PET-OMAD-S (machine-learned potential) run on Ga6P3AsSb2 (P3m1) finished: average volume per atom = 23.1 Å³/atom